{"compound": "As for Si in plane 2 (site 1, with 4 Si as neighbours) at a contact of amorphous Ti0.50Si0.50 on Si, wide sample 3", "method": "r2SCAN (our DFT code, unrelaxed)", "impurity segregation energy from the bulk [eV]": -0.464, "electron barrier height shift [eV]": -0.0478}
{"compound": "B for Si in plane 5 (site 1, with 4 Si as neighbours) at a contact of amorphous Ti0.50Si0.50 on Si, sample 2", "method": "PET-MAD (a learned potential, unrelaxed)", "impurity segregation energy from the bulk [eV]": -0.0989}
{"compound": "B for Ge in the film (site 1, with 1 Ti, 3 Ge and 1 Si as neighbours) at a contact of amorphous Ti0.50(Si,Ge)0.50 on Si0.5Ge0.5, sample 1", "method": "PET-MAD (a learned potential, unrelaxed)", "impurity segregation energy from the bulk [eV]": -0.0986}
{"compound": "Si/amorphous Ti0.50Si0.50 interface (sample 23) with In in place of Si at site 2 of layer 2 (neighboring atoms: 1 Ti and 4 Si)", "method": "r2SCAN (VASP, relaxed, spin orbit: False)", "impurity segregation energy from the bulk [eV]": -1.04, "electron barrier height shift [eV]": 0.0148, "ΔV on dopant incorporation [Å^3]": 5.64}